{"compound": "bare Si(001) slab with the (2×1) reconstruction", "system": "band of the rock of SiH3 bonded to Ge (2 modes per cell) at the reacting site after the step SiH4(g) → SiH3* + H* (at neighbouring atoms of two dimers in one row (bare Ge and bare Ge)), 2.4 nm² cell", "method": "rev-vdW-DF2", "remark": "the product may have lower forms", "intensity-weighted band center in the harmonic approximation [cm⁻¹]": 489}
{"compound": "amorphous SiO2 with 4.1 OH/nm²", "system": "band of the antisymmetric C-H stretch of CH3 bonded to N (the 2nd highest in wavenumber of 3 such; one mode per cell) at the reacting site after the step O-H* + O-Hf(C5H5)(NMe2)2* → (O)2Hf(C5H5)(NMe2)* + HNMe2 (earlier: HfCp(NMe2)3 binds at O-H and loses NMe2 as HNMe2), 1.5 nm² cell", "method": "DFT-PBEsol", "remark": "such values missed their lab check in r2SCAN+rVV10; one small patch, and a learned potential made the glass; the product may have lower forms", "harmonic vibrational frequency [cm⁻¹]": 2984}